zinc-blende GaAs (F-43m), N on As's site next to O on As's site, charge 0, spin 1/2, about Cs symmetry, nucleus: As with 4 Ga at 2.45 to 2.46 Å, 6.28 Å from the atom with the most spin, mean of 2 alike; DFT-HSE06 (remark: this charge is never the stable one; the isotropic part lacks core polarization; in a test radical the isotropic part was over 25% off the all-electron value); isotropic ⁷⁵As hyperfine coupling a: 37.4 MHz; axial ⁷⁵As hyperfine coupling b (A∥ = a + 2b): 5.09 MHz